Calculated properties

AlSb/AlGaSb (37.5% Al), strained to InP0.6875Sb0.3125 (001) by HSE06 + spin-orbit coupling → electron barrier from the first layer into the second -0.070 eV, hole barrier from the first layer into the second -0.285 eV, computed first layer's gap 1.419 eV, computed second layer's gap 1.064 eV
Pnma SrY2O4(001) on R3m InSe(0001) by r²SCAN+rVV10 with HSE06 band edges → valence offset (film less substrate) -0.72 eV, conduction offset (film less substrate) 3.45 eV
cubic Laves phase NdMg2(100) on top of cubic Ir(100) by r²SCAN+rVV10 → work of separation 4.39 J/m², shortest distance across 2.66 Å, contact potential -2.66 eV
tetragonal TiSb2(110) on top of SiO2(101) [P41212] by r²SCAN+rVV10 → shortest distance across 2.00 Å, interface dipole -2.14 eV
F-43m CdSe(110) on Fd-3m La2Zr2O7(110) by r²SCAN+rVV10 with HSE06 band edges → valence offset (film less substrate) 1.38 eV, conduction offset (film less substrate) -2.78 eV
P-4m2 InGaSb2(100) [zincblende (110)] on Pbam Bi2Al4O9(010) by r²SCAN+rVV10 → work of separation 0.27 J/m², shortest distance across 2.25 Å, interface dipole 1.05 eV
orthorhombic Pt2Ge3(001) on top of B1 CdO(100) by r²SCAN+rVV10 (remark: this method failed a lab check: work of separation) → work of separation 1.64 J/m²
orthorhombic GeAsSe(001) on top of rhombohedral Ga2O3(01-12) by r²SCAN+rVV10 → work of separation 0.53 J/m², shortest distance across 2.74 Å, interface dipole -0.94 eV
Zr-terminated CaZrO3(010)/Na(110) interface by r²SCAN+rVV10 → spacing 1.95 Å
2D heterostructure Mo0.5W0.5Te2/MoTeS by r²SCAN+rVV10 with HSE06 band edges → electron barrier from the lower sheet into the upper 0.962 eV
SiC(110) [F-43m]/cubic BP(110) stack by DFT-HSE06 (remark: this method missed its lab check) → conduction offset (film less substrate) -1.36 eV
polar orthorhombic hafnia-type ZrO2(100)/TiAl(101) interface by r²SCAN+rVV10 → spacing 1.37 Å